Within HSE06 hybrid DFT, Hf-site Nb in monoclinic HfO2 in #14 (charge -1, spin 1, about C1 symmetry, nucleus: O with 2 Hf at 1.99 to 2.07 Å and 1 Nb at 2.13 Å, 2.13 Å from the atom with the most spin) is found to have an isotropic ¹⁷O hyperfine coupling a of 3.05 MHz, an axial ¹⁷O hyperfine coupling b (A∥ = a + 2b) of -1.75 MHz, a quadrupole coupling eQVzz/h of ¹⁷O of -1.40 MHz, a field-gradient asymmetry η of 0.68, a net spin on the atom (in its Voronoi cell) of 0.074 electrons and a net s spin on the atom (in its PAW sphere) of -0.001 electrons. Within PBEsol on HSE06 geometries, the Mg–vacancy complex (Mg_Si–V_O) in alpha-quartz SiO2 (charge -1, spin 1/2, about C1 symmetry, nucleus: O with 1 Si at 1.55 Å and 1 Mg at 1.82 Å, 4.28 Å from the atom with the most spin) is found to have an isotropic ¹⁷O hyperfine coupling a of -2.75 MHz, an axial ¹⁷O hyperfine coupling b (A∥ = a + 2b) of -1.42 MHz, a quadrupole coupling eQVzz/h of ¹⁷O of -2.30 MHz and a net spin on the atom (in its Voronoi cell) of 0.010 electrons.